low-density amorphous structure of InGaZnO4 at 5.53 grams per cubic centimetre, O atom (bonded to 2 Ga and 1 Zn at 1.85 to 2.02 Å), melt-quench model no. 2, without defects by r²SCAN with semicore states (remark: such values missed their lab check; a learned potential made the glass; the sign means little, as η is near 1) => quadrupole coupling C_Q of ¹⁷O 5.49 MHz